compound & symmetry & case & functional & remark & result & measured \\
\hline
ZrNb$_5$C$_5$ & C2/m, #12 & - & DFT (PBEsol) & - & theoretical band gap 0.00 eV & - \\
C40 TaSi2 & P6422 & (10-13) surface & DFT (r2SCAN) & - & work function 4.73 eV & TaSi2 (P6222): work function 4.71 eV (298 K) \\
FeIn17Mo3O36 & P1 & - & DFT (r2SCAN) & the magnetic order is undecided & largest atomic moment 3.80 μB; magnetisation 0.08 T; lead of parallel spins over the best other order 0.0 meV per magnetic atom & - \\
Ge$_2$Se$_3$ & R$\bar{3}$m, #166 & - & r²SCAN+rVV10 & - & magnetic moment 0.00 μB per atom & - \\
NaGdCoWO$_6$ & P2$_1$, #4 & - & DFT (r2SCAN) & - & volume 11.6 Å³ per atom & - \\
Hg$_8$Cd$_3$FeTe$_{12}$ & P1, #1 & - & r²SCAN+rVV10 & - & volume 34.0 Å³ per atom & - \\
Tl$_2$(SeO$_3$)$_3$ & P2$_1$/c, #14 & - & hybrid DFT (HSE06) & - & theoretical least direct gap 3.67 eV & - \\
PdZn3 & I4/mmm & - & DFT (r2SCAN) & - & magnetic moment 0.00 μB per atom & - \\
Nd$_2$HgO$_4$ & C2/m, #12 & - & DFT (r2SCAN) & - & formation energy -2.77 eV per atom & - \\
Ta$_2$Fe$_7$(110) surface & Fmmm, #69 & - & DFT (r2SCAN) & - & work function 4.18 eV & - \\
Li4Fe5Ti2O12 & P21 & - & r²SCAN+U & - & bulk modulus 127 GPa & - \\
spinel Sn$_3$N$_4$ & Fd$\bar{3}$m, #227 & - & r²SCAN+rVV10, averaged at 300 K & - & mean hole mass 2.30 mₑ & - \\